{"formula": "Cd3Zn2Te3Se2", "sg": "Cm", "xc": "PET-MAD-S 1.6 (machine-learned potential)", "shear modulus (Hill average) [GPa]": 17.31, "Young's modulus (Hill average) [GPa]": 45.96, "highest zone-centre vibration of the computed cell [cm⁻¹]": 195.1, "energy of mixing from Cd3Zn2Se5 and Cd3Zn2Te5 in the Cm structure [meV/atom]": 14.93, "Poisson's ratio (Hill average)": 0.327, "longitudinal speed of sound in a polycrystal [km/s]": 3.461}
{"formula": "CaPt2In", "sg": "P63/mmc", "xc": "SevenNet-0 (machine-learned potential)", "bulk modulus [GPa]": 86}
{"formula": "Ta5NbW6", "sg": "Immm", "case": "(001) surface, 6.8 Å film", "xc": "DFT-LDA", "work function [eV]": 4.6}
{"formula": "ScIrCoIn", "sg": "F-43m", "case": "neutral indium antisite on the scandium site, simulation box of 32 atoms", "xc": "r2SCAN meta-GGA", "density of states within about 0.4 eV of the Fermi level [states/eV per atom]": 0.465}
{"formula": "RhIn4 (001)", "sg": "P4/mmm", "case": "12.0 Å thick film", "xc": "r2SCAN meta-GGA", "mean distance to the nearest neighbour [Å]": 2.726, "distance between the film's outermost nuclei [Å]": 9.010, "shortest distance between two atoms [Å]": 2.704}
{"formula": "Co2PdNi4", "sg": "R3m", "case": "(11-20) surface, 3.8 Å film", "xc": "EAM (force field)", "surface energy [J/m2]": 2.0}
{"formula": "Mg5STe4", "sg": "Imm2", "xc": "TASK", "hole mass (harmonic mean over directions) [m_e]": 0.652}
{"formula": "Cd5S2Se3 (100)", "sg": "Imm2", "case": "6.3 Å thick film", "xc": "BEEF-vdW", "ionization potential [eV]": 6.0}
{"formula": "Mg5Y", "sg": "R32", "xc": "HSE06 hybrid DFT", "remark": "doubtful: it includes the strain energy of another functional's geometry", "formation energy [eV/atom]": 0.0}
{"formula": "Zr2N2Se", "sg": "P63/mmc", "case": "substitutional silicon impurity at the nitrogen site, sublattice concentration 1/16", "xc": "r2SCAN meta-GGA", "lattice constant a [Å]": 3.711, "lattice constant c [Å]": 13.24, "mean distance from the doped site to its 4 nearest neighbours [Å]": 2.537, "change in volume per atom [%]": 3.129}
{"formula": "ScV4Ru5 (110)", "sg": "P4/mmm", "case": "8.5 Å thick film", "xc": "MACE-MPA-0 (machine-learned potential)", "surface energy [J/m2]": 2.0}
{"formula": "Ca2MgIn6", "case": "film with its surfaces parallel to the (10-10) planes, ca. 11 Å thick, in the ordered crystal's own setting, outermost In sites occupied by Tl", "xc": "r2SCAN meta-GGA", "density of states within about 0.2 eV of the Fermi level [states/eV per atom]": 0.393}